Calculated properties

Calculations on MgGaAlSeS2Te (P1) (+1.6% (001) biaxial strain) with DFT-LDA yield a strain energy E_s of 1.555 meV/atom and an avg. in-plane stress (+ = tension) of 0.634 GPa.

Calculations on calcium mercury fluoride (Ca2HgF6) (Immm) (-2.4% (001) biaxial strain) with r2SCAN meta-GGA yield a calculated min. direct gap of 3.593 eV.

Calculations on the Hf-Zr-Ag compound HfZr4Ag (P4/mmm) with PET-MAD-S 1.6 (machine-learned potential) yield a formation energy from the elements of -0.01 eV per atom.

With r²SCAN+D4, we obtain for strontium thorium silver sulfide (Sr2ThAg2S5) (C2/m) a reciprocal of the direction-averaged inverse hole effective mass of 0.847 m_e.

With r2SCAN meta-GGA, we obtain for AgSbSn (Pmc21) a ρ of 7.795 g/cm3, a mean NN distance of 2.994 angstrom, a lattice parameter along the a axis of 3.145 angstrom, a b-axis length of 6.901 angstrom, a c-axis length of 6.838 angstrom and a mean distance d_avg of the 7 nearest atoms from the Sb site of 3.076 angstrom.

With GGA-PBEsol, we obtain for the Ca-La compound Ca3La2 (R-3m) (P = 8 GPa) a calculated E_g of 0.00 eV.

Calculations on barium strontium cadmium arsenide (BaSrCdAs2) (Cmc21) (-1% (001) biaxial strain) with HSE06 hybrid DFT yield a lowest optical phonon frequency at Γ (imaginary shown as negative) of 62.28 cm⁻¹.

Calculations on Si4C3Ge (Pmm2) (at 3 GPa) with GGA-PBEsol yield a lowest optical phonon frequency at Γ (imaginary shown as negative) of 136.7 cm⁻¹.